baddeleyite-type hafnia, pair made of strontium replacing hafnium and tin replacing hafnium, charge -2, atom: O with 1 Sn at 1.95 Å, 1 Hf at 2.03 Å and 1 Sr at 2.30 Å, 2.0 Å from the defect by r2SCAN ΔSCF (remark: such values missed their lab check) → core-level O 1s binding-energy shift (relative to the same site in the perfect crystal) -0.83 eV, core-level O 1s binding-energy shift (relative to the mean over O's sites in the perfect crystal) -1.08 eV, initial-state part of the O 1s shift (relative to the same site in the perfect crystal) -0.85 eV, final-state (screening) part of the O 1s shift (relative to the same site in the perfect crystal) 0.02 eV
alpha-aluminum oxide, pair made of fluorine replacing oxygen and calcium replacing aluminum, charge -1, spin 1/2, about C1 symmetry, nucleus: F with 1 Al at 1.72 Å and 1 Ca at 2.09 Å, part of the defect, 2.66 Å from the atom with the most spin by HSE06 (remark: this charge is never the stable one; in a test radical the isotropic part was over 25% off the all-electron value) → isotropic ¹⁹F hyperfine coupling a 963 MHz, axial ¹⁹F hyperfine coupling b (A∥ = a + 2b) 122 MHz
(La, V) co-doped rutile TiO2 with 1 La and 1 V on Ti sites in 16 formula units, energetically most favorable arrangement found, stress-free (P1), referred to the ideal rutile cell with a ≤ b by LDA (remark: the same calculation in PBEsol on the r2SCAN+rVV10 structure missed its lab check; the rutile cell is partly reconstructed; the rutile cell can't hold a distortion that may lower it) → optical permittivity along a 7.08, optical permittivity along b 7.06, optical permittivity along c 8.32
bixbyite In2O3 (Ia-3), Y on In's site, C2-symmetric In site, charge +2 by r2SCAN + T-matrix (remark: not checked against measurements; the defect's scattering is probably a little low; a charged defect's resonance can depend on the cell's size) → lowest resonant phonon-scattering frequency (sharp or broad, from the scattering phase shifts) 4.5 THz
Mo(110) surface with θ_O = 0.5 ML in threefold hollow sites and (2×1) order, one impact of a neutral 25 eV Xe atom, incident along the normal, on a line that passes 0.97 Å from Mo 0.1 Å below the top and 1.70 Å from Mo at the top, slab at 0 K by RPBE molecular dynamics (remark: not checked against measurements; one trajectory, not a mean) → greatest depth of the Xe (below the host's highest atom, negative above it) -1.00 Å, greatest recoil energy of any of the slab's atoms 9.48 eV
gas-phase dissociation Sc(NMe2)2(OH)⁻ → Sc(NMe2)2 + OH⁻ by ωB97M-V//ωB97X-D3(BJ) (remark: not checked against measurements) → dissociation energy at 0 K 4.03 eV
molybdenum monocarbide (P-6m2), migration of the cadmium interstitial by r2SCAN (remark: not checked against measurements) → migration barrier (within the (001) plane) 1.77 eV, upper bound on the migration barrier (in all three dimensions) 3.44 eV, solution energy at the highest saddle (against bulk Cd) 14.07 eV, energy of the true interstitial above the lowest form, where it takes a host atom's site 1.48 eV, migration barrier as a true interstitial, never resting on a host atom's site 3.13 eV
amorphous In-Zn oxide (In:Zn = 1:1), O atom (neighbours Zn at 1.96 Å (which has 4 O), Zn at 2.02 Å (4 O), In at 2.24 Å (5 O), In at 2.26 Å (6 O)), defect-free, quenched sample 6, 1 eV broadening, energy scale calibrated to ZnO's measured peak by LAK with a full core hole on r2SCAN geometries (remark: not checked against measurements; a learned potential made the glass) → peak cross-section of the O K-edge absorption (1st of 2 peaks) 1.01 Mb, peak cross-section of the O K-edge absorption (2nd of 2 peaks) 1.00 Mb